With DFT-r2SCAN, we obtain for Ga1 Ge1 In7 P7 (P1) (far configuration) a pair association energy (negative favors association) of 0.032 eV. With PET-OMat-S (machine-learned potential), we obtain for Ge3 N16 Si5 (P-1) a Voigt–Reuss–Hill shear modulus of 292.7 GPa, an aggregate Young's modulus Y (VRH) of 654.4 GPa, a maximum phonon frequency at Γ (simulation cell) of 1011 cm-1, a mixing energy relative to SiN$_{2}$ and GeN$_{2}$ in the Pa-3 structure of 23.01 meV atom⁻¹, a Poisson's ratio from the Hill-averaged bulk and shear moduli of 0.118 and a polycrystalline longitudinal elastic wave velocity v$_{l}$ of 11.56 km/s. With rVV10, we obtain for neutral antisite S on the Pb sublattice in N2 Pb1 S2 (P2$_{1}$2$_{1}$2$_{1}$) (relative to the pure elements, supercell of 40 atoms) a ΔE$_{f}$ of 2.47 eV. Calculations on Pd2 S1 Se1 Te2 (P2$_{1}$) with BEEF-vdW yield a D(E) averaged from about 0.4 eV below to about 0.4 eV above E$_{F}$ of 0.426 states/eV per atom. With DFT (LDA), we obtain for Au1 Cs1 P1 Rb1 (Ama2) (remark: doubtful: it includes the strain energy of another functional's geometry) a heat of formation of -0.52 eV per atom. With DFT-r2SCAN, we obtain for a neutral Zr vacancy in Hf3ZrC4 (P4/mmm) (32-atom cell, from the pure elements) a ΔE$_{f}$ of 9.46 eV. Calculations on Sc4N2Te3 (Pnma) with DFT-PBEsol yield a heat of formation of -1.49 eV per atom. With DFT-HSE06, we obtain for Ag1 Au2 Bi1 Ca4 (R-3m) a heat of formation of -0.68 eV per atom.